Q: What does r2SCAN meta-GGA give for In2Bi3Sb (P-6m2) (remark: doubtful: the cell and its end members may not have kept one structure)?
A: The energy of mixing from InBi2 and InSb2 in the P6/mmm structure is 1.281 meV/atom.